First-principles data

We ran r2SCAN on tetragonal Y2Pt3GaSi4 [P-4m2, #115] and found that its C11 is 204 GPa, its C12 is 92.2 GPa, its C13 is 140 GPa, its C33 is 203 GPa and its C66 is 44.7 GPa.
We ran r2SCAN on Zr4Au3In [P4/mmm] (remark: metallic, and in good metals electrons carry most of the heat) and found that its carrier thermal conductivity LσT at 300 K calculated with PBEsol is 28 W m⁻¹ K⁻¹, its Pugh's ratio B/G is 2.51, its longitudinal wave speed cL is 4.02 km s⁻¹, its transverse sound velocity is 2.05 km s⁻¹, its mean sound speed is 2.30 km s⁻¹, its Debye temperature TD is 251 K and its theoretical minimum κL is 0.61 W m⁻¹ K⁻¹.